Computed values

monoclinic HfO2, calcium-magnesium pair (Ca_Hf–Mg_Hf) by HSE06 hybrid DFT (remark: Ca_Hf–Mg_Hf(-4) may not be converged) → pair binding energy (energy released on pairing) for EF = Ev + Eg/2 -0.67 eV, pair binding energy (energy released on pairing) for n-type limit, EF = Ec -0.67 eV